DFT results

At the hybrid DFT (HSE06) level, PdNiCl6 (R-3) (remark: not the ground state) shows a highest spin magnetic moment among all atomic sites of 1.618 μ_B.
At the PET-MAD-S 1.6 (machine-learned potential) level, In2Ga2PAs3 (P3m1) shows a lowest optical phonon frequency at Γ (imaginary shown as negative) of 40.60 cm-1.
According to PBEsol+DMFT, NbS (P-6m2) has a largest paramagnetic-state d-shell local moment at long times of 0.101 μ_B, a largest instantaneous d-electron local moment of 1.718 μ_B and an effective mass enhancement of 1.123.
At the DFT (r2SCAN) level, LaRu2Si2N (I4/mmm) (-1.5% [110] uniaxial strain) shows an atomic volume of 15.9 Å³/atom.